Calculated properties

According to r2SCAN+rVV10, OH on a free-standing MoS2 monolayer (coverage 0.72 per nm², intact) has a surface deformation energy of 0.02 eV, an E(adsorbate in adsorbed geometry) − E(relaxed free adsorbate) of 0.00 eV, an interaction energy of adsorbate and substrate frozen in their adsorbed geometries of -0.53 eV, a non-local van der Waals contribution to the adsorption energy of -0.10 eV, a change in zero-point energy upon adsorption of 0.10 eV and a highest-frequency harmonic mode of the adsorbate of 3717 cm⁻¹.
At the RPBE//rev-vdW-DF2 level, H2O_ad + O_ad → 2 OH_ad on the mixed Al–Ir termination of IrAl(110) shows a transition-state energy relative to the separately adsorbed reactants of 0.43 eV.
At the harmonic transition-state theory on rev-vdW-DF2 level, CH2NHC(ads) → CH2NC(ads) + H(ads) on Si-terminated CoSi2(111) (remark: this method missed its lab check on barriers) shows a lg(k_fwd/s⁻¹) at 200 °C of 0.6, a lg(k_fwd/s⁻¹) at 300 °C of 2.8, a lg(k_fwd/s⁻¹) at 400 °C of 4.4 and a log10 of the reverse rate coefficient in s⁻¹ per surface site at 300 °C, for unit coverages of the reacting species of 4.4.
At the HSE06 on r2SCAN geometries level, a Zn atom (bonded to 4 O; 3.66 Å from the defect) at interstitial H (charge +1; as a hydroxyl; nearest metals In at 2.5 Å, In at 2.7 Å, In at 2.8 Å, Zn at 2.8 Å and In at 2.9 Å) in amorphous In-Ga-Zn oxide (In:Ga:Zn = 2:1:2) (remark: such values missed their lab check; a learned potential made the glass; includes a lasting rearrangement of the glass; the sign means little, as η is near 1) shows an electric quadrupole interaction constant C_Q(⁶⁷Zn) of -27.2 MHz.
At the r2SCAN+rVV10 level, a 5-layer stack of WS2 in AbA CaC AbA BaB AbA stacking (sites lettered from the bottom, anions in capitals) shows a perpendicular separation of neighbouring atomic planes across the gap between layers 1 and 2 from the bottom of 3.128 Å, a perpendicular separation of neighbouring atomic planes across the gap between layers 2 and 3 from the bottom of 3.118 Å, a perpendicular separation of neighbouring atomic planes across the gap between layers 3 and 4 from the bottom of 3.126 Å and a perpendicular separation of neighbouring atomic planes across the gap between layers 4 and 5 from the bottom of 3.135 Å.
At the CCSD(T) with measured sublimation enthalpies level, the reaction Rh(CH2CHCHCH2)Cp(g) + 47/2 H2O2(g) → Rh(s) + 9 CO2(g) + 29 H2O(g) shows a reaction enthalpy ΔH at T = 298 K of -79.15 eV.
According to ωB97M-V/SMD//B3LYP-D4 with no outer waters, the aqueous half-reaction [SnCl2(OH)2(H2O)2] + 2 H⁺ + 2 e⁻ ⇌ [SnCl2(H2O)2] + 2 H2O (remark: this method missed its lab check; the method's mean absolute error on like measurements is 0.49 V) has a standard reduction potential vs. SHE of 0.44 V.
At the r2SCAN-D4//PBE0-D3(BJ) level, the gas-phase reaction BCl2(OMe) → BCl(OMe) + Cl (remark: not checked against measurements) shows a bond dissociation enthalpy at 298 K of 489.7 kJ mol⁻¹.